Calculated properties

crystal, system, functional, remark, "Hf 4f7/2 BE (vs. E_vac of the adsorbate-free surface, one-point calibration to experiment) [eV]"
"hydroxylated monoclinic HfO2(-111), with 2.3 terminal OH and 2.3 bridging OH per nm²", "surface Hf atom (bonded to 6 O, and to O of the adsorbate; 1.8 Å below the adsorbate-free surface's top heavy atom; one of 2 alike) beside reacted CO2 (turned into CHO3 (with OH from the slab, on Hf)), coverage 0.76 per nm²", PBEsol ΔSCF on r2SCAN+rVV10 geometries, "its lab check passed, but had no case like this; its calibration, in a metal, may not carry over; other products may be lower; less sure for a transition metal in a compound", 21.08